Relaxed structures from a DFT study of the ligand transfer F* + SnCl4 → Cl* + SnFCl3, which hands Cl to a top Al atom (originally bonded to 4 F and 2 O) on amorphous AlOF

They can include metastable forms and reference structures, such as a clean host or a free molecule. Learned potentials proposed many of the starting structures, and made any amorphous part.

A slab (Al36Cl4F36O36Sn), relaxed in r2SCAN+rVV10 with the first 50 atoms held:
113
Lattice="11.8 0 0 0 11.8 0 0 0 27.5" pbc="T T F"
F 10.697 7.894 6
F 9.956 0.698 6.312
F 0.081 10.541 6.388
F 7.578 2.884 6.626
F 10.168 3.12 6.922
Al 11.182 9.065 7.038
F 0.736 4.896 7.112
F 4.406 11.67 7.09
F 0.494 1.266 7.216
F 5.581 4.692 7.21
Al 8.903 1.732 7.39
Al 10.992 11.716 7.613
F 3.149 5.864 7.743
O 7.801 0.434 7.751
O 10.007 10.14 7.834
Al 11.315 3.894 7.93
F 7.989 8.231 7.868
F 2.638 10.022 7.952
Al 6.657 3.512 8.078
O 0.449 8.503 8.326
O 5.63 2.116 8.474
Al 1.987 4.706 8.517
Al 3.735 11.307 8.586
O 10.121 1.186 8.706
Al 4.669 5.369 8.722
Al 6.506 0.613 8.793
F 8.25 3.054 8.789
O 0.904 3.211 8.783
F 10.396 4.955 8.819
Al 1.187 1.349 8.881
O 0.516 11.398 8.9
O 2.969 1.115 9.017
O 3.532 3.892 8.958
O 5.281 7.063 9.12
Al 8.951 9.459 9.069
Al 6.886 7.761 9.151
Al 1.305 9.852 9.228
F 1.041 6.029 9.378
O 5.343 11.234 9.398
Al 4.187 2.355 9.492
O 6.14 4.533 9.494
Al 11.675 7.544 9.806
O 9.956 8.141 9.762
O 7.263 9.385 9.835
O 7.86 6.577 10.014
F 2.766 10.49 10.148
Al 9.255 0.782 10.188
F 3.42 5.972 10.242
F 9.342 10.8 10.253
O 7.462 0.971 10.381
F 0.742 1.461 10.574
O 0.722 8.903 10.714
Al 5.913 10.283 10.811
Al 6.992 5.261 10.906
Al 4.428 7.226 10.886
Al 9.278 7.051 11.05
O 4.863 8.912 10.981
O 4.992 2.065 11.056
O 10.99 6.366 11.152
Al 6.726 2.135 11.521
F 2.418 3.489 11.497
O 9.992 1.205 11.675
O 5.567 6.067 11.681
F 11.796 3.471 11.757
O 7.512 3.694 11.777
F 2.734 1.15 11.962
O 4.71 11.153 11.997
Al 1.186 2.118 12.115
Al 11.617 5.149 12.239
O 3.21 7.772 12.212
O 8.215 5.984 12.286
Al 3.725 9.596 12.265
O 9.197 8.202 12.425
Al 0.601 9.385 12.398
F 6.881 9.867 12.405
Al 4.482 1.068 12.545
O 2.106 10.216 12.842
Al 10.563 0.33 13.045
O 1.392 5.41 12.954
O 10.964 10.268 12.978
O 0.553 0.751 13.077
O 6.333 1.275 13.053
Al 2.812 4.151 13.118
F 10.211 4.672 13.162
F 0.679 7.872 13.231
F 4.097 2.901 13.32
Al 8.305 4.508 13.3
Al 9.279 9.723 13.322
Al 5.403 5.996 13.423
Al 2.346 6.866 13.472
O 8.83 11.437 13.509
Al 8.157 7.283 13.643
F 1.647 2.945 13.71
O 3.745 5.538 13.679
F 6.508 4.745 13.916
O 6.334 7.419 13.882
F 4.645 9.338 13.855
Al 1.868 11.64 13.883
Al 6.402 9.207 14.039
Al 7.379 0.39 14.127
F 3.516 0.491 14.076
F 8.54 3.139 14.318
O 8.154 8.931 14.48
F 8.624 5.935 14.651
F 6.397 10.856 14.747
F 2.474 7.483 15.007
Cl 10.654 1.281 15.241
F 1.385 11.191 15.387
F 7.657 1.145 15.627
Sn 8.995 2.674 16.501
Cl 10.584 4.375 16.597
Cl 7.03 3.838 16.933
Cl 9.223 1.366 18.392

A slab (Al36Cl4F36O36Sn), relaxed in r2SCAN+rVV10 with the first 50 atoms held:
113
Lattice="11.8 0 0 0 11.8 0 0 0 27.5" pbc="T T F"
F 10.697 7.894 6
F 9.956 0.698 6.312
F 0.081 10.541 6.388
F 7.578 2.884 6.626
F 10.168 3.12 6.922
Al 11.182 9.065 7.038
F 0.736 4.896 7.112
F 4.406 11.67 7.09
F 0.494 1.266 7.216
F 5.581 4.692 7.21
Al 8.903 1.732 7.39
Al 10.992 11.716 7.613
F 3.149 5.864 7.743
O 7.801 0.434 7.751
O 10.007 10.14 7.834
Al 11.315 3.894 7.93
F 7.989 8.231 7.868
F 2.638 10.022 7.952
Al 6.657 3.512 8.078
O 0.449 8.503 8.326
O 5.63 2.116 8.474
Al 1.987 4.706 8.517
Al 3.735 11.307 8.586
O 10.121 1.186 8.706
Al 4.669 5.369 8.722
Al 6.506 0.613 8.793
F 8.25 3.054 8.789
O 0.904 3.211 8.783
F 10.396 4.955 8.819
Al 1.187 1.349 8.881
O 0.516 11.398 8.9
O 2.969 1.115 9.017
O 3.532 3.892 8.958
O 5.281 7.063 9.12
Al 8.951 9.459 9.069
Al 6.886 7.761 9.151
Al 1.305 9.852 9.228
F 1.041 6.029 9.378
O 5.343 11.234 9.398
Al 4.187 2.355 9.492
O 6.14 4.533 9.494
Al 11.675 7.544 9.806
O 9.956 8.141 9.762
O 7.263 9.385 9.835
O 7.86 6.577 10.014
F 2.766 10.49 10.148
Al 9.255 0.782 10.188
F 3.42 5.972 10.242
F 9.342 10.8 10.253
O 7.462 0.971 10.381
F 0.743 1.461 10.574
O 0.721 8.904 10.714
Al 5.914 10.282 10.81
Al 6.993 5.26 10.905
Al 4.428 7.226 10.886
Al 9.278 7.051 11.05
O 4.863 8.911 10.981
O 4.991 2.064 11.057
O 10.991 6.368 11.152
Al 6.726 2.135 11.521
F 2.417 3.488 11.498
O 9.993 1.204 11.675
O 5.567 6.066 11.681
F 11.796 3.472 11.758
O 7.513 3.695 11.777
F 2.734 1.147 11.966
O 4.711 11.151 11.996
Al 1.185 2.119 12.115
Al 11.618 5.151 12.24
O 3.209 7.772 12.21
O 8.216 5.984 12.285
Al 3.725 9.595 12.265
O 9.197 8.202 12.425
Al 0.601 9.385 12.398
F 6.88 9.864 12.405
Al 4.483 1.065 12.545
O 2.107 10.218 12.84
Al 10.563 0.33 13.046
O 1.393 5.412 12.956
O 10.964 10.269 12.977
O 0.552 0.752 13.077
O 6.333 1.275 13.052
Al 2.812 4.151 13.119
F 10.212 4.673 13.161
F 0.678 7.874 13.235
F 4.096 2.903 13.321
Al 8.307 4.507 13.3
Al 9.279 9.723 13.322
Al 5.403 5.994 13.423
Al 2.349 6.866 13.472
O 8.829 11.436 13.508
Al 8.158 7.282 13.643
F 1.646 2.947 13.71
O 3.745 5.537 13.681
F 6.509 4.743 13.915
O 6.335 7.417 13.883
F 4.645 9.337 13.855
Al 1.87 11.643 13.88
Al 6.402 9.205 14.039
Al 7.378 0.39 14.128
F 3.52 0.49 14.076
F 8.543 3.137 14.316
O 8.154 8.93 14.481
F 8.626 5.932 14.65
F 6.396 10.855 14.747
F 2.489 7.497 15
Cl 10.649 1.27 15.246
F 1.389 11.197 15.386
F 7.651 1.145 15.628
Sn 8.995 2.675 16.497
Cl 10.589 4.371 16.592
Cl 7.035 3.848 16.928
Cl 9.222 1.377 18.396

A slab (Al36Cl4F36O36Sn), relaxed in r2SCAN+rVV10 with the first 50 atoms held:
113
Lattice="11.8 0 0 0 11.8 0 0 0 27.5" pbc="T T F"
F 10.697 7.894 6
F 9.956 0.698 6.312
F 0.081 10.541 6.388
F 7.578 2.884 6.626
F 10.168 3.12 6.922
Al 11.182 9.065 7.038
F 0.736 4.896 7.112
F 4.406 11.67 7.09
F 0.494 1.266 7.216
F 5.581 4.692 7.21
Al 8.903 1.732 7.39
Al 10.992 11.716 7.613
F 3.149 5.864 7.743
O 7.801 0.434 7.751
O 10.007 10.14 7.834
Al 11.315 3.894 7.93
F 7.989 8.231 7.868
F 2.638 10.022 7.952
Al 6.657 3.512 8.078
O 0.449 8.503 8.326
O 5.63 2.116 8.474
Al 1.987 4.706 8.517
Al 3.735 11.307 8.586
O 10.121 1.186 8.706
Al 4.669 5.369 8.722
Al 6.506 0.613 8.793
F 8.25 3.054 8.789
O 0.904 3.211 8.783
F 10.396 4.955 8.819
Al 1.187 1.349 8.881
O 0.516 11.398 8.9
O 2.969 1.115 9.017
O 3.532 3.892 8.958
O 5.281 7.063 9.12
Al 8.951 9.459 9.069
Al 6.886 7.761 9.151
Al 1.305 9.852 9.228
F 1.041 6.029 9.378
O 5.343 11.234 9.398
Al 4.187 2.355 9.492
O 6.14 4.533 9.494
Al 11.675 7.544 9.806
O 9.956 8.141 9.762
O 7.263 9.385 9.835
O 7.86 6.577 10.014
F 2.766 10.49 10.148
Al 9.255 0.782 10.188
F 3.42 5.972 10.242
F 9.342 10.8 10.253
O 7.462 0.971 10.381
F 0.794 1.464 10.612
O 0.769 8.873 10.696
Al 5.923 10.289 10.816
Al 6.977 5.278 10.874
Al 4.433 7.228 10.903
O 4.866 8.916 10.983
O 4.96 2.045 11.076
Al 9.284 7.095 11.1
O 10.997 6.389 11.181
Al 6.705 2.113 11.509
F 2.438 3.453 11.535
O 10.01 1.254 11.627
O 7.482 3.699 11.654
O 5.584 6.06 11.696
F 0.003 3.519 11.775
O 4.701 11.164 11.991
F 2.669 1.109 12.146
Al 1.157 2.166 12.164
O 3.231 7.782 12.236
Al 11.642 5.199 12.288
Al 3.739 9.615 12.273
O 8.265 5.968 12.381
Al 0.66 9.368 12.366
F 6.89 9.921 12.361
O 9.222 8.261 12.476
Al 4.534 1.047 12.615
O 2.115 10.26 12.831
O 11.021 10.288 12.805
Al 10.595 0.26 12.874
O 1.447 5.417 12.962
O 6.391 1.282 13.051
Al 2.862 4.154 13.142
Al 8.356 4.31 13.112
O 0.454 0.864 13.199
F 10.232 4.687 13.213
F 0.732 7.865 13.213
F 4.129 2.894 13.359
Al 5.489 5.992 13.449
Al 2.398 6.863 13.497
Al 9.446 9.715 13.562
O 3.818 5.532 13.7
Al 8.169 7.365 13.658
O 9.051 11.521 13.713
F 1.668 2.988 13.758
Al 1.893 11.719 13.845
F 8.606 2.859 13.928
O 6.352 7.461 13.871
F 4.648 9.377 13.864
F 6.691 4.789 13.983
Al 6.411 9.312 14.007
F 3.584 0.465 14.146
Al 7.529 0.576 14.246
O 8.093 9.017 14.492
F 6.448 10.971 14.654
F 9.05 6.475 14.852
F 2.48 7.458 15.043
F 1.37 11.272 15.344
Cl 10.866 9.032 15.51
F 7.631 1.218 15.754
Cl 11.388 5.281 16.202
Sn 10.164 7.14 16.813
Cl 7.98 7.049 17.532
Cl 11.251 7.805 18.74

A slab (Al36Cl4F36O36Sn), relaxed in r2SCAN+rVV10 with the first 50 atoms held:
113
Lattice="11.8 0 0 0 11.8 0 0 0 27.5" pbc="T T F"
F 10.697 7.894 6
F 9.956 0.698 6.312
F 0.081 10.541 6.388
F 7.578 2.884 6.626
F 10.168 3.12 6.922
Al 11.182 9.065 7.038
F 0.736 4.896 7.112
F 4.406 11.67 7.09
F 0.494 1.266 7.216
F 5.581 4.692 7.21
Al 8.903 1.732 7.39
Al 10.992 11.716 7.613
F 3.149 5.864 7.743
O 7.801 0.434 7.751
O 10.007 10.14 7.834
Al 11.315 3.894 7.93
F 7.989 8.231 7.868
F 2.638 10.022 7.952
Al 6.657 3.512 8.078
O 0.449 8.503 8.326
O 5.63 2.116 8.474
Al 1.987 4.706 8.517
Al 3.735 11.307 8.586
O 10.121 1.186 8.706
Al 4.669 5.369 8.722
Al 6.506 0.613 8.793
F 8.25 3.054 8.789
O 0.904 3.211 8.783
F 10.396 4.955 8.819
Al 1.187 1.349 8.881
O 0.516 11.398 8.9
O 2.969 1.115 9.017
O 3.532 3.892 8.958
O 5.281 7.063 9.12
Al 8.951 9.459 9.069
Al 6.886 7.761 9.151
Al 1.305 9.852 9.228
F 1.041 6.029 9.378
O 5.343 11.234 9.398
Al 4.187 2.355 9.492
O 6.14 4.533 9.494
Al 11.675 7.544 9.806
O 9.956 8.141 9.762
O 7.263 9.385 9.835
O 7.86 6.577 10.014
F 2.766 10.49 10.148
Al 9.255 0.782 10.188
F 3.42 5.972 10.242
F 9.342 10.8 10.253
O 7.462 0.971 10.381
F 0.804 1.43 10.609
O 0.776 8.865 10.694
Al 5.934 10.277 10.849
Al 6.983 5.273 10.878
Al 4.427 7.235 10.893
O 4.84 8.925 10.961
O 4.956 2.056 11.07
Al 9.278 7.093 11.095
O 10.993 6.401 11.173
Al 6.704 2.14 11.485
F 2.462 3.442 11.516
O 10.028 1.24 11.622
F 0.052 3.503 11.678
O 7.501 3.705 11.65
O 5.581 6.073 11.68
O 4.723 11.164 12.001
F 2.683 1.101 12.142
Al 1.173 2.151 12.146
Al 11.649 5.165 12.215
O 3.217 7.786 12.234
O 8.261 5.952 12.339
Al 3.746 9.618 12.272
Al 0.688 9.362 12.361
O 9.198 8.245 12.537
F 6.826 9.772 12.474
Al 4.549 1.054 12.609
O 2.125 10.27 12.823
O 11.043 10.273 12.792
Al 10.618 0.251 12.864
O 1.429 5.416 12.931
O 6.386 1.311 13.021
Al 2.855 4.151 13.119
F 10.245 4.575 13.082
O 0.469 0.857 13.197
Al 8.351 4.309 13.165
F 0.713 7.886 13.25
F 4.116 2.895 13.36
Al 5.459 5.983 13.427
Al 2.382 6.857 13.488
Al 8.131 7.271 13.626
Al 9.505 9.717 13.566
F 1.649 2.994 13.731
O 3.79 5.535 13.68
O 9.067 11.509 13.708
F 8.59 2.764 13.85
Al 1.911 11.719 13.848
F 6.577 4.702 13.891
O 6.351 7.435 13.87
F 4.564 9.386 13.901
F 3.597 0.47 14.147
Al 7.566 0.664 14.187
Al 6.284 9.266 14.241
O 8.14 8.978 14.583
F 6.538 11.023 14.596
F 2.462 7.418 15.047
Cl 8.922 5.929 15.172
F 1.389 11.269 15.346
F 7.604 1.318 15.698
Cl 10.613 9.34 15.762
F 6.245 9.023 16.069
Sn 8.294 9.138 16.624
Cl 8.121 11.09 17.763
Cl 8.256 7.407 18.104
